Simulation summary

We ran r2SCAN+rVV10 on a neutral Al atom on Ge's site in Cl-covered Ge(110) (1.36 nm² cell) (remark: includes a rearrangement of the surface; includes the strain of a crowded layer) and found that its mean length of the Al atom's bonds to the host (in the top atomic layer, without that site's Cl) is 2.50 Å.